Simulation summary

Task: estimate the r2SCAN+rVV10 result for BaRhGa (P4/nmm).
Answer: mean atoms-in-molecules (AIM) basin volume for Ba 32.6 Å^3, mean atoms-in-molecules (AIM) basin volume for Rh 20.9 Å^3 and mean atoms-in-molecules (AIM) basin volume for Ga 25.5 Å^3

Q: What does r2SCAN+rVV10 give for CsNaBi (P-1)?
A: The abs(CQ) for Na is 3.17 MHz, the highest zero-field quadrupole resonance frequency of the Na nuclei is 1.62 MHz, the Vzz(Bi) is 105 ×10²¹ V/m², the EFG asymmetry (Bi) is 0.14, the abs(CQ) for Bi is 1075 MHz and the highest zero-field quadrupole resonance frequency of the Bi nuclei is 179 MHz.

Q: What does r2SCAN+rVV10 give for Tl2PbAt4 (Cmmm)?
A: The energy above hull (E_hull) is 45 meV per atom, the crystallographic density Dx is 7.22 g/cm³ and the DFT+SOC formation energy is -0.388 eV per atom.

Q: What does r2SCAN+rVV10 give for RbCuThSe₃ (Cmcm)?
A: The m*_DOS (electrons) is 1.0 m_e, the CB effective density of states at 300 K is 2.5e+19 cm^-3, the energy offset of the second conduction band from the first is 0.20 eV, the effective hole mass is 1.2 m_e, the density-of-states mass md* for holes is 2.0 m_e and the NV (300 K) is 7.2e+19 cm^-3.

Task: estimate the r2SCAN result for FeCo (P4mm).
Answer: free-carrier plasma energy without interband screening 6.71 eV, lowest principal unscreened plasma frequency 6.56 eV, first (lowest) plasmon energy 6.85 eV, plasmonic FOM (−Re ε/Im ε) at 633 nm 0.15, solar absorptance αs (opaque) 37 % and T_vis of a 10 nm film 27 %

Task: estimate the r2SCAN result for phenakite-type LiZnPO₄.
Answer: rigidity modulus 32.0 GPa, Young's modulus (Y) 85.5 GPa, Poisson's ratio 0.34, crystallographic density Dx 3.41 g/cm³, incompressibility K 86.4 GPa and universal anisotropic index 0.50

Q: What does r2SCAN give for Cu₂Al₃ (P-3m1)?
A: The reflectivity at 450 nm is 59 %, the reflectivity at 550 nm is 58 %, the reflectivity at 633 nm is 58 % and the reflectivity at 650 nm is 58 %.

Q: What does r2SCAN+U give for KFe(HPO₃)₂ (P6₃mc)?
A: The average Bader charge of K is 0.90 e, the average Bader charge of Fe is 2.08 e, the average Bader charge of H is -0.58 e, the average Bader charge of P is 3.68 e and the average Bader charge of O is -1.53 e.